{"compound": "orthorhombic BaCu2Ge3O9·H2O", "space_group": "Cmcm, No. 63", "method": "r2SCAN and HSE06", "ωLO,max [cm^-1]": 3415}
{"compound": "monoclinic Ba2AgP2O8", "space_group": "C2/m, No. 12", "method": "r2SCAN and HSE06", "ωLO,max [cm^-1]": 1133}
{"compound": "orthorhombic KVO6S", "space_group": "P212121, No. 19", "method": "r²SCAN", "ωLO,max [cm^-1]": 1296}
{"compound": "kesterite ZnCu2GeS4", "method": "r²SCAN", "ωLO,max [cm^-1]": 387}